Computed values

At the GGA-PBEsol level, TiRu₃ (Pm3̄m) shows a density of states within about 0.2 eV of the Fermi level of 1.155 states/eV per atom and a mean Fermi velocity of 4.332 10⁵ m/s.
According to GGA-PBEsol, ScAgSe₂ (R3m) (+1.5% uniaxial strain along [0001]) has a lowest optical phonon at the zone centre (negative if imaginary) of 55.23 cm⁻¹.
At the LDA level, AuPd₂In (P4/mmm) (remark: doubtful: it includes the strain energy of another functional's geometry) shows an energy of formation of -0.44 eV/atom.
At the GGA-PBEsol level, B₂Al₄P₅As (P3m1) shows a lowest optical phonon at the zone centre (negative if imaginary) of 55.39 cm⁻¹.